Calculated properties

Task: estimate the CCSD(T)//ωB97X-D3(BJ) result for the gas-phase dissociative electron attachment e⁻ + As(NMe2) → As + NMe2⁻ (remark: not checked against measurements; a ground state's spin is unsure).
Answer: thermochemical threshold at 0 K 1.59 eV

Q: What does r²SCAN give for monoclinic (P21/c) Hf0.5Zr0.5O2 with Al on 6.25% of the cation sites and compensating vacancies on 1.56% of the O sites (clamped to the polar phase's (111) plane at +2% biaxial strain, in its own lowest orientation, one quasi-random Hf15Zr15Al2O63 cell) (remark: not checked against measurements)?
A: The computed E_gap (counting any defect levels) is 4.39 eV.